Within HSE06@PBE, the (010) surface of Ga3PAs2 [Imm2] (5.9 Å film) is found to have a calculated direct band gap of 1.486 eV.

The (100) surface of CdHgTe2 [Pmn21] (9.2 Å film) was studied in HSEsol, where its calculated direct band gap equals 1.857 eV.

CdO [Fm-3m] was studied in PBEsol, where its electronic density of states near the Fermi level (within about 0.2 eV) equals 0.045 states/eV per atom.

Within PET-OMat-S (machine-learned potential), V_Ga (q = 0) in ordered Ga0.5Al0.5N [P3m1] (36-site supercell, all Δμ = 0 relative to the elemental phases) is found to have a formation energy E_f of 7.35 eV.

The (11-20) surface of Al2O3 [R3m] (7.6 Å film) was studied in PBEsol, where its electron affinity equals 3.52 eV. In experiments on Al2O3 (phase not stated), the electron affinity is 1.92 eV.

Within HSE06, GaAlNi2Na4F14 [C2/m] (remark: not the ground state) is found to have a calculated E_gap of 5.95 eV.

Al substituting for Ge (site 3 of 3) in Ni4SiGe3 [Pm] (8.33% Al) was studied in PBE, where its electronic density of states near the Fermi level (within about 0.4 eV) equals 0.316 states/eV per atom.

Within AM05, the (100) surface of AgAuPdSn [Pmn21] (4.7 Å film) is found to have a vacuum work function of 4.44 eV.

Ta substituting for Mo in WMoO6 [P4mm] (1 in 4) was studied in PBEsol (remark: doubtful: it includes the strain energy of another functional's geometry), where its substitution energy equals -1.24 eV.

FeAl3Co4 [Im-3m] was studied in PBE, where its cell length a equals 5.699 Å.

CoFe2(110) surface [Cmme] (4.6 Å slab) was studied in PBE, where its electronic density of states near the Fermi level (within about 0.2 eV) equals 1.048 states/eV per atom, its spin polarization near EF equals -60.75 % and its highest spin moment of any atom equals 2.788 μ_B.

A sheet of MoO3-II [P21/m] (2 layers) was studied in r2SCAN+rVV10, where its E_vac − E_VBM equals 8.84 eV. Experimentally, MoO3 (Pnma) has an ionisation energy of 9.5 eV.